Simulation summary

crystal & system & method & remark & result \\
\hline
otherwise clean Si(001)-2×1 & band of the Si-Si stretch of SiH2 bonded to two Si (mixed with the motion of the slab's own bonds; the higher in wavenumber of 2 such; one mode per cell) at the reacting site before the step SiH2* → Si* + H2(g) (bridging the two atoms of one dimer (Si and Si)), 2.4 nm² cell & PBEsol & - & mean length of the stretching bonds 2.328 Å \\
α-Al$_{2}$O$_{3}$(0001) (hydroxylated, bridging OH: 15.3 nm⁻²) & band of the C-C stretch of CH bonded to two C and Hf (mixed with the bend of CH bonded to two C and Hf; the highest in wavenumber of 4 such; one mode per cell) at the reacting site after the step O-H* + Hf(MeCp)2Me(OMe) → O-Hf(MeCp)2(OMe)* + CH4, 1.4 nm² cell & rev-vdW-DF2 & the product may have lower forms & mean length of the stretching bonds 1.419 Å \\
low-cristobalite SiO$_{2}$(101) (NH$_{2}$ coverage: 4.9 nm⁻²) & band of the symmetric C-H stretch of CH3 bonded to C (3 modes per cell) at the reacting site after the step N-H* + Hf(NEtMe)4 → N-Hf(NEtMe)3* + HNEtMe, 1.6 nm² cell & PBEsol & one of several forms of this termination; the product may have lower forms & mean length of the stretching bonds 1.105 Å \\
hydrogen-terminated Si$_{0.5}$Ge$_{0.5}$(100) (2×1 reconstruction, one hydrogen atom at each end of every dimer) & band of the Si-H stretch of SiH bonded to two Ge and Si (mixed with the Si-H stretch of SiH bonded to three Ge; 2 modes per cell) at the reacting site before the step Si-H* + Hf(NMe2)4 → Si-Hf(NMe2)3* + HNMe2, 1.2 nm² cell & PBEsol & one random arrangement of the alloy & mean length of the stretching bonds 1.507 Å \\
clean Si0.75Ge0.25(001)-2×1 & band of the symmetric Si-Cl stretch of Cl bonded to Si (mixed with the Si-Si stretch of SiH bonded to two Cl and Si; one mode per cell) at the reacting site after the step SiH2Cl2(g) → SiHCl2* + H* (at the two atoms of one dimer (bare Si and bare Si)), 2.4 nm² cell & PBEsol & the product may have lower forms & mean length of the stretching bonds 2.060 Å \\
Ge(110) surface with all other sites capped by H & band of the antisymmetric C-H stretch of CH3 bonded to Si (2 modes per cell) at the reacting site after the step SiH3CH3(g) → SiH2CH3* + H* (at two bonded surface atoms (bare Ge and bare Ge)), 1.4 nm² cell & rev-vdW-DF2 & the product may have lower forms & mean length of the stretching bonds 1.102 Å \\
GaN(10-10), with one F on each top Ga and one H on each top N & band of the Ga-F stretch of F bonded to Ga (6 modes per cell), 1.0 nm² cell & rev-vdW-DF2 & - & mean length of the stretching bonds 1.792 Å \\
(0001)-oriented β-Si$_{3}$N$_{4}$ with 6.0 NH$_{2}$ and 6.0 NH surface species per nm² & band of the Si-N stretch of NH2 bonded to Si (mixed with the motion of the slab's own bonds; 2 modes per cell) at the reacting site before the step N-H* + SiMe2(NMe2)2 → N-SiMe(NMe2)2* + CH4, 1.5 nm² cell & r2SCAN+rVV10 & - & mean length of the stretching bonds 1.728 Å; Cartesian force constant between the bond's two atoms (along the bond) 20.2 eV/Å²; share of the named motion in the band 69 % \\